First-principles data

| crystal | symmetry | system | functional | result |
|---|---|---|---|---|
| GaGeMg₂ | Amm2 | - | PBEsol | density of states within about 0.2 eV of the Fermi level 0.225 states/eV per atom; mean Fermi velocity 8.101 10⁵ m/s; shear modulus (Hill average) 24.58 GPa; Young's modulus (Hill average) 64.26 GPa; Drude plasma energy (mean over directions) 4.785 eV; resistivity times mean free path, ρλ (mean over directions) 20.31 10⁻¹⁶ Ω m² |
| Zr2Se | P4/nmm | - | HSE06 | density of states within about 0.2 eV of the Fermi level 0.355 states/eV per atom |
| Lu3Sb2S | P-3m1 | - | r²SCAN | density of states within about 0.2 eV of the Fermi level 0.244 states/eV per atom; Drude plasma energy (mean over directions) 3.534 eV; Drude plasma energy (in the basal plane) 3.949 eV; Drude plasma energy (along c) 2.507 eV; resistivity times mean free path, ρλ (mean over directions) 27.75 10⁻¹⁶ Ω m²; resistivity times mean free path, ρλ (in the basal plane) 22.32 10⁻¹⁶ Ω m² |
| Ag₃CrSe₄ | P4̄3m | - | MS2 | density of states within about 0.2 eV of the Fermi level 0.601 states/eV per atom; spin polarisation near the Fermi level 35.17 %; largest spin moment on one atom 1.984 μB |
| BLaNiRh₂ | P4/mmm | on the lattice of ScRh2NiB | r²SCAN+rVV10 | density of states within about 0.2 eV of the Fermi level 0.136 states/eV per atom; largest spin moment on one atom 0.000 μB |
| B₂CuZr₂ | Cmmm | on the lattice of Ti2CuB2 | HSE06 | density of states within about 0.2 eV of the Fermi level 0.272 states/eV per atom |
| Co₂C (dicobalt carbide) | Pnnm | -1.5% biaxial strain in the (001) plane | PBEsol | density of states within about 0.2 eV of the Fermi level 0.888 states/eV per atom; energy relative to the unstrained cell 5.784 meV/atom; mean in-plane stress, positive in tension -7.223 GPa |
| C₂NbTi | P6̄m2 | - | PBEsol | density of states within about 0.2 eV of the Fermi level 0.291 states/eV per atom; mean Fermi velocity 5.833 10⁵ m/s; Drude plasma energy (mean over directions) 4.748 eV; Drude plasma energy (in the basal plane) 3.661 eV; Drude plasma energy (along c) 6.390 eV; resistivity times mean free path, ρλ (mean over directions) 13.56 10⁻¹⁶ Ω m² |
| Ga₅NSb₄ | Cm | - | mBEEF | density of states within about 0.2 eV of the Fermi level 0.079 states/eV per atom |
| CHfInTa | P3̄m1 | on the lattice of TaNbInC | SCAN | density of states within about 0.2 eV of the Fermi level 0.266 states/eV per atom |
| Al₃Pd₂Y | P6/mmm | - | r²SCAN+SOC | density of states within about 0.2 eV of the Fermi level 0.370 states/eV per atom |
| NbPt2S3Se3 | Cm | - | LDA | density of states within about 0.2 eV of the Fermi level 0.352 states/eV per atom |
| FeSi2 | P4/mmm | +2% uniaxial strain along [001], other dimensions held | LAK | density of states within about 0.2 eV of the Fermi level 0.386 states/eV per atom; mean Fermi velocity 2.608 10⁵ m/s; energy relative to the unstrained cell 7.058 meV/atom; uniaxial stress, positive in tension 9.058 GPa |
| CGeSi₆ | Cm | - | PBEsol | density of states within about 0.2 eV of the Fermi level 0.077 states/eV per atom |
| CaNiRhSi₂ | I4̄m2 | - | SOGGA | density of states within about 0.2 eV of the Fermi level 0.549 states/eV per atom |
| AsBiPSbTi₄ | P2/m | +3% biaxial strain in the (001) plane | r²SCAN | density of states within about 0.2 eV of the Fermi level 0.615 states/eV per atom; energy relative to the unstrained cell 16.86 meV/atom; mean in-plane stress, positive in tension 4.598 GPa |